Calculated properties

| formula | system | method | remark | O 1s XPS binding energy shift (initial-state approximation) referenced to the mean of all O sites in the defect-free film [eV] |
|---|---|---|---|---|
| non-crystalline InGaZnO₄ | O atom (neighbours Ga at 1.81 Å (which has 4 O), In at 2.06 Å (6 O), In at 2.10 Å (5 O)), quenched sample no. 8, free of defects | r2SCAN | not checked against measurements; a learned potential made the glass | -0.35 |